clean Ru(0001), reaction RuCp2 → C10H9Ru* + H* (by C-H scission; RuCp2 = bis(cyclopentadienyl)ruthenium) at a full inhibitor layer of butanal (bound by butanal → C4H7O* + ½ H2; 3.8 per nm²), less one molecule per cell,, surface cell area 1.57 nm² / optB88-vdW//r2SCAN+rVV10 (remark: not checked against measurements; the inhibitors move aside, over an unknown barrier) / saddle-point energy relative to the isolated reactants -0.43 eV / reaction barrier from the adsorbed state 0.59 eV / shift of the transition-state energy by the inhibitor, inhibited less uninhibited surface, each at its best site 1.13 eV / reaction energy before product desorption, relative to the separated reactants -1.25 eV
OH-terminated m-HfO₂(1̄11) (terminal OH: 2.3 nm⁻², bridging OH: 2.3 nm⁻²), surface O atom (bonded to 2 H and Hf; 0.5 Å above the adsorbate-free surface's top heavy atom) beside intact adsorbed CoCp(CO)2, surface concentration Γ = 0.76 nm⁻² / r2SCAN+rVV10 (remark: a bond of the surface opens) / d_min(O–H) 0.96 angstrom / distance from O to its farthest bonded H neighbor 0.97 angstrom / r(O-Hf) 2.30 angstrom
gas-phase ion-pair formation e⁻ + HfCp(NH2)3 → Hf(NH2)3⁺ + Cp⁻ + e⁻ / B2GP-PLYP-D3(BJ)//ωB97X-D3(BJ) (remark: not checked against measurements) / thermochemical threshold at 0 K 8.44 eV
tetragonal-phase (P4mm) PbTiO₃(001) with RuO₂-terminated SrRuO₃(001) top and bottom contacts shorted together, 17 cation layers, PbO-terminated, cubic perovskite SrRuO₃ strained to match the film, abrupt interfaces, single domain / RPBE on r2SCAN+rVV10 geometries (remark: the same calculation in HSE06 missed its lab check; a band edge is near the Fermi level in r2SCAN+rVV10, so carriers may spill into the film) / electron SBH at the interface on the tail side of the polarization vector 1.12 eV / Schottky barrier for electrons Φ_Bn (P toward the contact) -0.10 eV / Φ_p (P pointing away from the interface) 0.61 eV / p-type SBH (polarization into the interface) 1.82 eV